Calculated properties

Compound; Space group; Method; Compression modulus [GPa]
Cs2LiMgAsTe; P21/m; r2SCAN+rVV10; 22